TiRu₆Al₅ [Cmmm] was studied in DFT (r2SCAN), where its C44 equals 127 GPa, its C55 equals 122 GPa and its C66 equals 98.3 GPa.